Simulation summary

KAgTe [P4/nmm], temperature: 300, doping: 20
functional: r2SCAN
Nv*K* for electrons (n = 10²⁰ cm⁻³, T = 300 K): 0.7
n-type PF_best/PF_worst at 300 K and the optimal doping for the best axis: 1.1
p-type Nv*K* at 300 K and a carrier density of 10²⁰ cm⁻³: 1.5
ratio of the maximum p-type power factor along the best axis to the worst-axis power factor at the same carrier concentration and 300 K: 109.5